First-principles data

Formula  Space group  System  Functional  Bulk modulus [GPa]
Ta₃WC₄ (tantalum tungsten carbide)  Pm3̄m  -  PET-MAD-S 1.6 (machine-learned potential)  285
MgHg₂ZnTe₄ (magnesium mercury zinc telluride)  P3m1  -  PET-OMAD-S (machine-learned potential)  40
In₂S₂Se  I4₁md  -  PET-OMat-S (machine-learned potential)  17
NbMoN₂ (niobium molybdenum nitride)  P6̄m2  -  r2SCAN meta-GGA  348
Pb₂SnS₃ (lead tin sulfide)  Immm  Immm starting geometry  SevenNet-0 (machine-learned potential)  50
Ni₂AuAgPb₄ intermetallic  P2/m  lattice parameters set to Ni₂AuAgSn₄ values  PET-OMat-S (machine-learned potential)  113
Pb₅CdSn₂Se₈ (lead cadmium tin selenide)  Cm  -  PET-OMat-S (machine-learned potential)  45
FeSi5  I4/mcm  on the lattice of FeGa5  r2SCAN meta-GGA  42